DFT results

With DFT-r2SCAN, we obtain for amorphous Si44C31H25 at 2.415 g/cm³ (remark: a learned potential made the glass) a static dielectric constant of 11.5.